Formula & Space group & System & Functional & Largest paramagnetic-state d-shell local moment at long times [μB] & Maximum equal-time d-shell moment [μB] & Ratio of the quasiparticle effective mass to the band mass \\
\hline
trigonal MgLaNi$_{2}$Sb$_{2}$ & P$\bar{3}$m1 & - & PBEsol+DMFT & 0.061 & 0.909 & 1.202 \\
orthorhombic NbFeIrNi & Pmmm & (001) biaxial strain, ε = -4.5% & PBEsol+DMFT & 0.684 & 1.854 & 1.735 \\